Within r2SCAN+D3(BJ), H₄SnN₂F₂ (space group C2/m) ([001], [010] shear strain component = +0.75%) (remark: doubtful) is found to have a direction-averaged hole mass m_h (harmonic mean) of 0.981 m₀.
Within vdW-DF-cx, BeSnO2 (space group I-42d) is found to have a direction-averaged hole mass m_h (harmonic mean) of 0.612 m₀.
Within GLLB-SC, CdZnTe2 (space group R3m) (+1% biaxial strain in the (0001) plane) is found to have a direction-averaged hole mass m_h (harmonic mean) of 0.204 m₀.
InAlO₃ (space group Cm) was studied in GGA-PBEsol (remark: doubtful), where its direction-averaged hole mass m_h (harmonic mean) equals 3.317 m₀.